{"formula": "FePtAs", "sg": "P-62m", "case": "-3.6% isotropic strain within the (0001) plane", "xc": "PET-OMat-S (machine-learned potential)", "volume [A^3/atom]": 14.7}
{"formula": "MoGeC2", "sg": "P3m1", "xc": "LDA", "remark": "doubtful: it includes the strain energy of another functional's geometry", "ΔH_f [eV/atom]": 0.56}
{"formula": "TaV2CN2", "sg": "Amm2", "case": "-2.4% biaxial strain in the (001) plane, other dimensions held", "xc": "r2SCAN", "mean nearest-neighbor separation [Å]": 2.080, "minimum first-shell distance around Ta [Å]": 2.136, "maximum first-shell Ta–neighbour separation r_max [Å]": 2.171}
{"formula": "Ba2BiNbO6", "sg": "Amm2", "xc": "MACE-MPA-0 (machine-learned potential)", "volume [A^3/atom]": 17.3}